First-principles data

Crystal; System; Method; Remark; Atomic charge of Ni from Bader analysis [e]; Σq_Bader over the ligands [e]; Outward movement of the Ni atom [angstrom]; Minimum Ni-surface bond length [angstrom]; CN of Ni to the surface (remaining bonds, excluding ligands)
Ni(111) with a single adatom; added Ni atom (originally bonded to 3 Ni) carrying 2 Cl and 1 PMe3, 1.30 nm² slab cell; r²SCAN+rVV10; a state may be metastable; 0.32; -0.86; 0.07; 2.29; 3